crystal, symmetry, case, theory, theoretical minimum direct band gap [eV]
calcium lead zirconium oxide (CaPb₂Zr₃O₉), "Amm2, No. 38", "[010] axis strained by +2%, remaining dimensions unchanged", vdW-DF-cx, 3.377